First-principles data

- a-SiO₂-coated a-InGaZnO₄, O atom (bonded to 1 Si at 1.63 Å and 2 In at 2.21 to 2.31 Å; 0.5 Å into the amorphous InGaZnO4 from the interface) in a stack: r²SCAN ΔSCF on HSE06 geometries (remark: atoms' shifts narrowly missed their lab check; one small model of the interface) O 1s CLS vs. mean BE inside a-InGaZnO₄ 0.37 eV
- Zn on W's site in free-standing monolayer 2H-WS2: r²SCAN+rVV10 (remark: such values missed their lab check) (-/2-) defect level above the top of the valence band 2.22 eV, (-/2-) defect level below the bottom of the conduction band -0.24 eV, position of the -1/-2 defect transition level relative to E_vac -3.74 eV
- SiN:H (amorphous, H content 20 at.%, model Si₄₄N₆₂H₂₆), one Kr atom, lowest-energy solute site in one amorphous cell, centred 0.73 Å from the nearest atom of the solute-free host, minimum solute–host separation r(Kr–H) = 2.29 Å: r²SCAN on r²SCAN+rVV10 geometries (remark: not checked against measurements; the glass is a bond-switching model) ΔE_sol (free gas → dissolved state, negative if exothermic) 0.79 eV
- amorphous Si₃N₄ with 4.3 NH₂ and 4.3 NH per 100 Å² of surface, reaction N-H* + MoCl5 → N-MoCl4* + HCl at a full inhibitor layer of butylamine (bound by BuNH2 → C4H11N*; 1.7 per nm²), less one molecule per cell,, 1.16 nm² periodic slab model: rev-vdW-DF2//r²SCAN+rVV10 (remark: not checked against measurements; its edge-sharing tetrahedra may be unusually reactive; one patch of a glass that a learned potential made; the separated products may be too high; the slab has a lower form) ΔEr for non-interacting reactants going to non-interacting products -0.73 eV
- SiH₃SiH₂* fragmentation step giving SiH₃* + SiH₂* on an Ru(10-15) slab: harmonic transition-state theory on optB88-vdW//rev-vdW-DF2 (remark: the same calculation in rev-vdW-DF2 missed its lab check on barriers; an adsorbate has partly split; a lower path, on which other bonds change too, may exist) log10 of the rate constant of the forward reaction in s⁻¹ at 200 °C 9.9, log10 of the rate constant of the forward reaction in s⁻¹ at 300 °C 10.4, log10 of the rate constant of the forward reaction in s⁻¹ at 400 °C 10.8
- Rh (Fm-3m), phosphorus diffusing interstitially, p(PH₃) = p(H₂) = 1 bar, assuming a dilute solution and no compound formation: RPBE + harmonic transition-state theory on rescaled r²SCAN geometries and vibrations (remark: not checked against measurements; the small cell strains the saddle, raising its energy) log10 P (permeability in atoms/m/s, T = 100 °C) -12.2, log10 P (permeability in atoms/m/s, T = 400 °C) 3.5, log10 P (permeability in atoms/m/s, T = 800 °C) 10.9
- the gas-phase reaction [BeI2]2 → 2 BeI2: ωB97M(2)//PBE0-D3(BJ) (remark: not checked against measurements) ΔH_diss at 298 K 89.5 kJ mol⁻¹
- 4H-SiC (P63mc) doped with nitrogen to 1.0×10²¹ cm⁻³ (2.08% of the silicon sites), periodic supercell, dopant charge state q = 0, h site next to 4 C, undoped r2SCAN cell parameters, site point group 3m, SOC not included: HSE06 on r²SCAN geometries (remark: not checked against measurements; another form is close in energy, and other methods may prefer it) electron–dopant coupling strength (RMS matrix element × cell volume, Δk = 1.18 Å⁻¹, 0.00 eV from the CB edge) 27 eV Å³
- solid Mo2(C8H18N2)3 (C8H18N2 has SMILES CC(C)[N-]CC[N-]C(C)C), molecular crystal, space group C2/c, 2 formula units per primitive cell: PBE0-D4//rev-vdW-DF2 (remark: the same calculation in rev-vdW-DF2 missed its lab check on differences between like compounds) magnitude of the static lattice energy (vibrations neglected) 122.8 kJ mol⁻¹, heat of sublimation at 298 K (approximated as static energy − 2RT) 117.8 kJ mol⁻¹, ΔE_disp (D4 part of the static sublimation energy) 146.5 kJ mol⁻¹
- amorphous Ga-Zn-O with Ga:Zn = 1:2, O atom (bonded to 1 Ga and 2 Zn at 1.79 to 1.97 Å), defect-free, melt-quenched sample 2: LAK on r²SCAN geometries (remark: such values missed their lab check; a learned potential made the glass) ¹⁷O quadrupole coupling constant (C_Q) 3.78 MHz
- amorphous InGaZnO_x (In/Ga/Zn molar ratio 1/3/2), O atom (bonded to 2 Ga and 1 Zn; 2.72 Å from the defect) at an O vacancy (charge 0; the missing O was bonded to 2 In, 1 Ga and 1 Zn; nearest metals In at 1.8 Å, In at 1.9 Å, Ga at 2.2 Å, Zn at 2.5 Å and Ga at 3.6 Å): DFT (r2SCAN) (remark: such values missed their lab check; a learned potential made the glass) ¹⁷O quadrupole coupling constant (C_Q) -3.33 MHz, asymmetry ηQ of the quadrupole coupling tensor 0.81
- ferroelectric orthorhombic ZrO₂, hafnium substituting for zirconium (Hf_Zr): DFT (r2SCAN) net atomic charge of Hf from Bader analysis, defect charge state +2 2.71 e, net atomic charge of Hf from Bader analysis, defect charge state 0 2.73 e
- gas-phase reaction Ir(CH2CHCH2)(CO)3 → Ir(CO)3 + CH2CHCH2: r²SCAN-D4//PBE0-D3(BJ) (remark: not checked against measurements) enthalpy of reaction at 298 K 245.5 kJ mol⁻¹
- the gas-phase dissociation CClBrI⁻ → CClBr⁻ + I: ωB97M-V//ωB97X-D3(BJ) (remark: not checked against measurements) energy of dissociation at 0 K 2.09 eV
- monoclinic Ga₂O₃, magnesium substituting for gallium (Mg_Ga), octahedrally coordinated Ga site, q = -1, defect density 1e20 cm⁻³, without phonon-carrier scattering: PBEsol (partly with r²SCAN force constants) + T-matrix and Boltzmann transport (remark: the same calculation in r2SCAN missed its lab check on dopants that give free carriers; the longest shear waves are probably too slow) average defect scattering rate of 1 THz phonons from mass contrast alone 0.037 ns⁻¹
- hydroxylated (101) surface of α-cristobalite SiO₂, 4.9 OH nm⁻², all single silanols, reaction O-Co(C5H5)* + H2O → O-Co(OH)* + CpH (co-reactant's ligand exchange; following O-H* + CoCp2 → O-Co(C5H5)* + CpH; the grafted Co is bonded to one O and one OH of the surface), 1.63 nm² simulation cell: r²SCAN+rVV10 (remark: not checked against measurements; its electronic state is in doubt; the reference surface isn't in its lowest form; the reference surface relaxed to a lower form) pre-reaction adsorption energy, negative when bound -0.89 eV
- fluorinated wurtzite ZnO (10-10) surface with an F coverage of 11.9 nm⁻², reaction Zn(OiPr)* + F* + iPrOH(g) → Zn(OiPr)2* + HF(g) at a top Zn atom (originally bonded to 4 F and 1 O), in-plane supercell area: 1.34 nm2: RPBE//r²SCAN+rVV10 (remark: not checked against measurements; the surface is metastable, as it has a lower form) ΔE_uptake of the ligand 0.65 eV
- amorphous Al₂O₃ with 7.2 OH per 100 Å² of surface, inhibitor layer of butyl(dimethylamino)dimethylsilane (bound by SiMe2(nBu)(NMe2) + H* → SiC6H15* + C2H7N), 1.11 nm² periodic slab model: ωB97M-V//r²SCAN+rVV10 (remark: r2SCAN+rVV10 missed its lab check on layers' densities and losses; one patch of a glass that a learned potential made; the slab has a lower form) saturation coverage, until sites run out or further molecules gain over 0.5 eV less than the first 2.7 molecules per nm²
- gas-phase reaction Al(CH3CH(CH2)CH3)2(iPr-amd) → AlH(CH3CH(CH2)CH3)(iPr-amd) + CH3C(CH2)CH3, iPr-amd: N,N'-diisopropylacetamidinate: PBE0-D3(BJ) (remark: the same calculation in ωB97M-V missed its lab check on main-group barriers) ΔH‡ at 298 K for one step 180.6 kJ mol⁻¹, Eyring activation entropy at 298 K and 1 bar (single step) -14 J/(mol K)
- heavily B-doped Si₃Ge (P-4m2) with 1.56% substitution on the Ge sublattice (1.9×10²⁰ cm⁻³), ordered alloy, neutral dopants in a periodic supercell, undoped r2SCAN lattice parameters, without SOC: LAK on r²SCAN geometries (remark: the same calculation in HSE06 missed its lab check) calculated host band gap change from the same number of free holes alone (jellium countercharge, no dopant atoms) 0.004 eV, optical effective mass m*_opt of the dopant-free host with as many holes and a uniform neutralizing background 0.329 m0, unscreened free-carrier plasma energy of the dopant-free host under p-type jellium doping to the same carrier concentration 0.889 eV
- scandium-doped wurtzite AlN (50% of cation sites), (0001) thin film under -3% biaxial strain, one quasirandom Al₂₄Sc₂₄N₄₈ supercell: DFT (r2SCAN) (remark: not checked against measurements) lattice constant a 3.275 Å, c lattice parameter 5.144 Å
- an isolated pair of neutral Ti and Zn atoms, lowest electronic state found, classical scattering by the repulsive part of the potential, by centre-of-mass energy: scalar-relativistic LDA (remark: not checked against measurements) MTCS at 100 eV 3.39 Å², MTCS at 300 eV 2.02 Å², MTCS at 1000 eV 1.05 Å², MTCS at 3000 eV 0.542 Å²
- dissociative electron attachment to gas-phase AlOI yielding AlI⁻ + O: r²SCAN-D4//ωB97X-D3(BJ) (remark: not checked against measurements) thermochemical onset at 0 K 4.01 eV
- 5-atom Au cluster on the bare GaN(10-10) surface, unreacted on the surface: r²SCAN+rVV10 (remark: this method missed its lab check; a larger cell may hold a lower, longer shape; the flat form isn't level) energy of the heaped or upright form less the flat-lying form -0.35 eV